| Formula | Case | Functional | Remark | Core-level As 3d5/2 binding-energy shift (relative to As bonded to 3 H in gaseous AsH3) [eV] |
|---|---|---|---|---|
| aminated (001) surface of monoclinic HfO2 with 3.8 bridging NH2 and 3.8 bridging OH groups per nm² | As atom (bonded to 3 H, and to Hf of the surface) of intact adsorbed AsH3, coverage 0.95 × 10¹⁴ cm⁻² | PBEsol ΔSCF on r2SCAN+rVV10 geometries | not checked against measurements; the surface is metastable, as it has a lower form | -1.19 |